B2GP-PLYP-D3(BJ)//ωB97X-D3(BJ) predicts that the gas-phase ion-pair formation e⁻ + CoCp(CO)(CNMe) → Co(CO)(CNMe)⁺ + Cp⁻ + e⁻ (CNMe: methyl isocyanide) (remark: not checked against measurements) has a 0 K thermochemical threshold energy of 8.35 eV.